DFT results

CoAgAl6 (space group No. 160) by SevenNet-0 (machine-learned potential) -> cell volume per atom 15.8 Å³ per atom
MgBe2Zn2S5 (space group No. 160), biaxially strained by -3% in the (10-10) plane, cell otherwise fixed by SevenNet-l3i5 (machine-learned potential) -> strain energy 20.21 meV atom⁻¹, average in-plane stress (σxx + σyy)/2 (tensile > 0) -6.223 GPa
Nb3MoCo2Cu2 (space group No. 99) by PBEsol -> cell volume per atom 14.0 Å³ per atom
CaHfN2 (space group No. 129) by LDA -> cell volume per atom 15.1 Å³ per atom
cubic lanthanum titanium trioxide (space group No. 221), 16 GPa by PBEsol -> DOS within ~0.2 eV of EF 0.356 states/eV per atom
ScHf3C2O2 (space group No. 156) by r2SCAN -> volumetric mass density 10.79 g/cc, mean nearest-neighbour distance 2.259 angstrom, unit-cell edge length a 3.203 angstrom, cell length c 11.03 angstrom, mean bond length between the O site and its 6 nearest neighbours 2.394 angstrom
TiO2 (titanium dioxide) (space group No. 180), initialized in the P6222 phase by r2SCAN -> volumetric mass density 2.234 g/cc, mean nearest-neighbour distance 1.812 angstrom, unit-cell edge length a 5.720 angstrom, cell length c 6.286 angstrom, shortest Ti–X distance (X any atom) 1.812 angstrom; vs measured: TiO2 (α): density 4.14 g/cm³
Ti3Co3Ge2Si (space group No. 189) by PET-OMat-S (machine-learned potential) -> compression modulus 168 GPa
Sn2Pb5Si (space group No. 25) by r2SCAN+rVV10 -> calculated band-gap energy 0.00 eV
MnTiF6 (manganese hexafluorotitanate) (space group No. 2), -2% (010) biaxial strain by HSE12s -> net spin moment 0.00 μ_B/atom
MgTi3Fe4 (space group R-3m) by EAM (force field) (remark: without LO-TO splitting) -> maximum zone-center phonon frequency (no LO-TO splitting) 371 cm⁻¹
Cu2Ir (space group No. 63) by PBEsol -> cell volume per atom 12.4 Å³ per atom